According to MACE-MPA-0 (machine-learned potential), monoclinic Sc6TeSe4 [No. 12] (remark: without LO-TO splitting) has a highest-frequency Γ mode without LO–TO splitting of 236 cm⁻¹.
According to MACE-MPA-0 (machine-learned potential), AgSnCl3 [P1] (remark: without LO-TO splitting) has a highest-frequency Γ mode without LO–TO splitting of 232 cm⁻¹.